DFT-PBEsol gives TaNbCN (R3m) a density of states within about 0.4 eV of the Fermi level of 0.309 states/eV per atom.